Simulation summary

formula; space group; system; theory; remark; result; measured
In-doped anatase TiO2 with 2 In substituting for Ti and 1 oxygen vacancy per 16 formula units; -; most stable configuration found, fully relaxed, Pm symmetry, ideal anatase axes, a ≤ b; LDA; not checked against measurements; "length of lattice vector a 3.744 angstrom; b 3.748 angstrom; lattice parameter c 9.791 angstrom; V/f.u. 34.34 Å3; max. cell-angle deviation from 90° 0.2 degrees"; -
layered hexagonal phase of AlN with a scandium cation fraction of 41.7%, constrained to stay flat; -; film constrained in plane to the (0001) net of the wurtzite phase, equibiaxial strain -2%, alloy modeled by one Al28Sc20N48 SQS; LDA; not checked against measurements; "unit-cell dimension a 3.236 angstrom; lattice constant c 4.473 angstrom"; -
polar orthorhombic (Pca21) Hf0.5Zr0.5O2 with Al on 3.12% of the cation sites, Sc on 3.12% of the cation sites and compensating vacancies on 1.56% of the O sites; -; stress-free, one quasi-random Hf15Zr15AlScO63 cell; r2SCAN; not checked against measurements; "unit-cell dimension a 5.264 angstrom; lattice parameter b 5.048 angstrom; lattice constant c 5.085 angstrom"; -
ZnO constrained to the flat-layered hexagonal structure with Mg (25% of total cations) segregated to every second cation layer along [0001]; -; no applied stress or strain, modeled with a Zn36Mg12O48 cell; r2SCAN; not checked against measurements; "unit-cell dimension a 3.446 angstrom; lattice constant c 4.364 angstrom"; -
rock salt AlN with Dy on 4.17% of the cation sites; -; stress-free, one quasi-random Al46Dy2N48 cell; LDA; not checked against measurements; unit-cell dimension a 4.062 angstrom; -
polar o-phase of ZrO2 (Pca2_1) with Ge substituting 3.12% of the cations and 1.56% of the O sites left vacant without charge compensation; -; fully relaxed, single Zr31GeO63 SQS; r2SCAN; not checked against measurements; "unit-cell dimension a 5.294 angstrom; lattice parameter b 5.066 angstrom; lattice constant c 5.111 angstrom"; -
polar orthorhombic (Pca21) HfO2 with Lu on 6.25% of the cation sites and Ta on 6.25% of the cation sites; -; stress-free, one quasi-random Hf28Lu2Ta2O64 cell; r2SCAN; not checked against measurements; "unit-cell dimension a 5.250 angstrom; lattice parameter b 5.034 angstrom; lattice constant c 5.064 angstrom"; -
wurtzite AlN with Zn on 18.8% of the cation sites and compensating vacancies on 6.25% of the N sites; -; stress-free, one quasi-random Al39Zn9N45 cell; PBEsol; not checked against measurements; "unit-cell dimension a 3.158 angstrom; lattice constant c 5.041 angstrom"; -
rock-salt AlN co-doped with 4.17 at.% Ca and 2.08 at.% V (cation basis); -; fully relaxed, single Al45Ca2VN48 SQS; PBEsol; not checked against measurements; unit-cell dimension a 4.087 angstrom; -
a (001) superlattice of rock-salt MgO and BeO; -; 3 and 1 cation planes in turn, stress-free, space group P21, pseudocubic axes a ≤ b; PBEsol; "not checked against measurements; functionals give different space groups"; "length of lattice vector a 4.238 angstrom; b 4.244 angstrom; lattice parameter c 4.018 angstrom; V/f.u. 18.07 Å3; max. cell-angle deviation from 90° 0.7 degrees"; -
B3-type Al0.75Sc0.25N:Si with cation-site occupancies of 12.5% Si and 4.17% compensating vacancies; -; fully relaxed, single Al28Sc12Si6N48 SQS; r2SCAN+rVV10; not checked against measurements; unit-cell dimension a 4.469 angstrom; -
Zr2CuSi4 (zirconium copper silicide); Cmcm, No. 63; c < a < b setting; r2SCAN; -; "length of lattice vector a 3.691 angstrom; b 33.035 angstrom; lattice parameter c 3.675 angstrom"; -
(Hf, C)-codoped AlN in the layered hexagonal structure (buckling fixed at zero, 8.33% cation and 8.33% anion substitution, respectively); -; fully relaxed, single Al44Hf4C4N44 SQS; r2SCAN+rVV10; not checked against measurements; "unit-cell dimension a 3.334 angstrom; lattice constant c 4.237 angstrom"; -
wurtzite GaN with 12.5% Sr and 12.5% Ge on the cation sublattice; -; fully relaxed, single Ga36Sr6Ge6N48 SQS; HSE06; not checked against measurements; "unit-cell dimension a 3.277 angstrom; lattice constant c 5.296 angstrom"; -
layered hexagonal (held flat) Zn0.67Mg0.33O with Be on 16.7% of the cation sites; -; stress-free, one quasi-random Zn24Mg16Be8O48 cell; LDA; not checked against measurements; "unit-cell dimension a 3.274 angstrom; lattice constant c 4.376 angstrom"; -
NaTl-type LiCd; Fd-3m; -; PBEsol; -; length of lattice vector a 6.603 angstrom; a = 6.7 Å (289 K, X-ray diffraction)